[DD-PBE0 on HSE06 geometries] wurtzite aluminium nitride, B at the Al position next to B at the Al position, charge -1, spin 1/2, about C1 symmetry, nucleus: Al with 4 N at 1.90 to 1.96 Å, 3.06 Å from the atom with the most spin (remark: this charge is never the stable one): ²⁷Al quadrupolar coupling constant = 4.16 MHz, integrated spin magnetization in the atom's Voronoi volume = 0.016 electrons
[r2SCAN on HSE06 geometries] corundum (aluminium oxide), Os at the Al position, charge -2, spin 1/2, about C1 symmetry, nucleus: Al with 6 O at 1.79 to 2.15 Å, 2.59 Å from the atom with the most spin (remark: this charge is never the stable one): ²⁷Al quadrupolar coupling constant = -3.21 MHz, integrated spin magnetization in the atom's Voronoi volume = 0.025 electrons
[DD-PBE0 on HSE06 geometries] hafnon (hafnium(IV) silicate), interstitial H next to Al at the Si position, charge +1, spin 1/2, about C1 symmetry, nucleus: Al with 4 O at 1.68 to 1.81 Å, part of the defect, 1.81 Å from the atom with the most spin: ²⁷Al quadrupolar coupling constant = -19.6 MHz, integrated spin magnetization in the atom's Voronoi volume = -0.003 electrons